Comparing methods with experiment: formation energy

hcp CrH: calculated: PBE0 0.012 eV/atom; DFT-PBE -0.015 eV/atom; DFT (LDA) -0.191 eV/atom | experiment: -6 kJ/mol, or -0.031 eV/atom (formation enthalpy, 298 to 423 K)
fluorite-type SrCl2 (Fm-3m): calculated: DFT-HSE06 -2.678 eV/atom; DFT-r2SCAN -2.853 eV/atom; DFT (LDA) -2.757 eV/atom | experiment: -828.4 kJ/mol, or -2.862 eV/atom (formation enthalpy, 298 K); -829 kJ/mol, or -2.86 eV/atom (formation enthalpy, 298 K); -829.4 kJ/mol, or -2.865 eV/atom (formation enthalpy)
C36 MgNi2: calculated: DFT-r2SCAN -0.167 eV/atom; r2SCAN+rVV10 -0.148 eV/atom | experiment: -55.3 kJ/mol, or -0.191 eV/atom (formation enthalpy, MgNi2 type (C36), 298 K); -13.5 kcal/mol, or -0.195 eV/atom (formation enthalpy, 298 K)
L12 PuPt3: calculated: SevenNet-l3i5 (machine-learned potential) -0.518 eV/atom; DFT-PBE -0.692 eV/atom; DFT-r2SCAN -0.874 eV/atom | experiment: -219 kJ/mol, or -0.568 eV/atom (formation enthalpy, 298 K, Knudsen effusion mass spectrometry)